Simulation summary

CH3CH2OH* → CH3CH2O* + H*, Ru(0001), 3.1 Me-amd nm⁻² precoverage, 1.59 nm² cell, Me-amd: N,N'-dimethylacetamidinate | harmonic transition-state theory on rev-vdW-DF2 (remark: this method missed its lab check on clean surfaces' barriers) | base-10 logarithm of the forward reaction rate constant in s⁻¹ at 200 °C: 6.2 | base-10 logarithm of the forward reaction rate constant in s⁻¹ at 300 °C: 7.2 | base-10 logarithm of the forward reaction rate constant in s⁻¹ at 400 °C: 7.9 | log10 of the site-normalized backward rate constant in s⁻¹ at unit coverages, 300 °C: 5.7